DFT results

CdZn2SSe2 in I-4m2, (100) surface, 4.0 Å film by hybrid DFT (HSE06) => E_vac − E_CBM 3.15 eV
ordered KSn2Se0.5S3.5 in P1, No. 1 by DFT (r2SCAN) => formation enthalpy -0.76 eV per atom
PtPd3Te8 in P-3m1, No. 164, Fe_Pd (site 2 of 2), 1/9 substitution by r2SCAN+rVV10 => substitutional energy 1.23 eV
Y6BiSe5 in C2/m, No. 12, Cl_Se (site 2 of 3), 1/15 substitution by hybrid DFT (HSE06) => near-Fermi-level density of states (DOS, window half-width ≈ 0.4 eV) 0.382 states/eV per atom
Ag2HgSiS3Te(010) surface in Cm, No. 8, t_film = 11.9 Å by HSEsol => theoretical bandgap energy 1.84 eV
Cs4BeP2(11-20) surface in R-3m, No. 166, t_film = 6.0 Å by DFT (PBEsol) => VBM depth below vacuum 1.70 eV
Ti6MoFe in I4/mmm, No. 139, W_Mo, 1/4 substitution by r2SCAN+SOC => near-Fermi-level density of states (DOS, window half-width ≈ 0.4 eV) 1.307 states/eV per atom
NbW3S5Te3 in P3m1, No. 156, P_S (site 3 of 5), 1/15 substitution by r2SCAN+D3(BJ)-ATM+SOC => substitutional energy 1.38 eV
Mo3N2(10-11) surface in R-3m, No. 166, t_film = 9.8 Å by HSE12s => work function Φ 4.46 eV
Rb2CdPb in Cmcm, neutral Rb vacancy, 32-atom cell by DFT (PBEsol) (remark: doubtful: the moment doesn't fit the electron count, so bands are partly filled on this k-mesh) => cell spin magnetic moment 0.750 μB, max. atomic spin moment m_s 0.071 μB
Na2TiF6 in P-31m, No. 162, neutral Ti_Na, 27-site supercell, all Δμ = 0 relative to the elemental phases by rMS-RPBEl (remark: doubtful: it includes the strain energy of another functional's geometry) => energy of formation 1.06 eV
Y3NbO7 in C2221, No. 20 by DFT (LDA) (remark: doubtful: it includes the strain energy of another functional's geometry) => formation enthalpy -3.90 eV per atom
CaO4 in P2/m, No. 10 by DFT (r2SCAN) (remark: doubtful: it includes the strain energy of another functional's geometry) => formation enthalpy -1.05 eV per atom
NiCu2Al2, (010) surface slab, film thickness ca. 7 Å, Miller indices {001} in the underlying tetragonal lattice, Ga substitution at the outermost Al positions by DFT (r2SCAN) => near-Fermi-level density of states (DOS, window half-width ≈ 0.2 eV) 0.363 states/eV per atom
Ni2Ag2Cu2Al9 in P3m1, No. 156, Fe_Cu (site 2 of 2), 1/6 substitution by MACE-MPA-0 (machine-learned potential) => substitutional energy -0.34 eV
Au3Sn2Sb2 in C2/m, (110) surface, 4.0 Å film by BLYP (remark: doubtful: it includes the strain energy of another functional's geometry) => specific surface energy 0.16 J/m2
V8Au in I4/mmm, (110) surface, 12.5 Å film by DFT (r2SCAN) => theoretical bandgap energy 0.00 eV
Nb5Ru3 in P4/mmm, No. 123 by r2SCAN-L (remark: doubtful: it includes the strain energy of another functional's geometry) => formation enthalpy -0.19 eV per atom
BaIn4Ge2(001) surface in P42/mnm, No. 136, t_film = 11.2 Å by hybrid DFT (HSE06) => near-Fermi-level density of states (DOS, window half-width ≈ 0.2 eV) 0.411 states/eV per atom
VPd3, (111) surface slab, ~11 Å thick, outermost Pd replaced by Zn by DFT (r2SCAN) => work function Φ 4.49 eV
AlN(110) surface in P42/mnm, No. 136, t_film = 13.1 Å by MEAM (force field) => specific surface energy 1.64 J/m2
CaMg11Pd in C2/m, No. 12 by SOGGA => near-Fermi-level density of states (DOS, window half-width ≈ 0.4 eV) 0.471 states/eV per atom
Pd4Au3Al(100) surface in I4/mmm, No. 139, t_film = 10.2 Å by BEEF-vdW => work function Φ 5.24 eV
Ti2AgCu3(11-20) surface in P3m1, No. 156, t_film = 5.4 Å by DFT (r2SCAN) => mean distance to the closest neighbouring atom 2.503 Å, film thickness t from the outermost nuclear positions 4.368 Å, closest atom–atom distance 2.314 Å
YbRu2P2 in I4/mmm, neutral P vacancy, 25-atom cell, from the pure elements by DFT (PBEsol) => energy of formation 4.48 eV
RhNi4(101) surface in I4/m, No. 87, t_film = 9.0 Å by optB88-vdW => net magnetization 0.69 μ_B/atom
Be2Hf(11-20) surface in P6/mmm, No. 191, t_film = 9.4 Å by DFT (PBEsol) => near-Fermi-level density of states (DOS, window half-width ≈ 0.2 eV) 0.961 states/eV per atom
LaZrTaN3 in P21/m, No. 11, neutral V_La, 24-atom supercell by DFT (r2SCAN) => mean radial shift ⟨Δr⟩ of the defect's first neighbours (negative if inward) 0.074 Å, largest displacement magnitude among host-lattice atoms 0.186 Å
Ti3Pd4In2 in P-3m1, (10-10) surface, 7.7 Å film by r2SCAN+D3(BJ) => specific surface energy 1.94 J/m2
Ag2Al(010) surface in Cm, No. 8, t_film = 7.3 Å by hybrid DFT (HSE06) => theoretical bandgap energy 0.00 eV
ordered Sn0.6Si0.4 in Imm2, No. 44 by hybrid DFT (HSE06) => theoretical bandgap energy 0.00 eV
orthorhombic MgSiN2 in Pna21, No. 33, Mn_Si, 1/8 substitution by DFT (r2SCAN) => substitutional energy 3.69 eV